When MgBrI (space group P3m1) (+1.6% uniaxial strain along [11-20]) is calculated with PET-MAD-S 1.6+D3(BJ) (machine-learned potential), the lowest optical phonon at the zone centre (negative if imaginary) is 79.73 cm⁻¹.
We ran HSE06@PBE on a sheet of MoSeTe and found that its calculated smallest direct gap is 1.635 eV.
We ran LDA on a nanosheet of H2FeO2 (-0.5% biaxial strain in its plane) and found that its calculated band gap is 0.0 eV.
When Zn6SSe3Te2 (space group P3m1) is calculated with optB88-vdW, the electron effective mass is 0.08 electron masses.